DFT results

triclinic PbHfSe3 (space group P-1) / HSE06 (remark: doubtful: two programs disagree under PBEsol) / avg. NN distance at the Pb site (9 neighbors): 3.478 Å
Y4Hf3ZrPb4 (space group C2/m) / r2SCAN / avg. NN distance at the Pb site (9 neighbors): 3.151 Å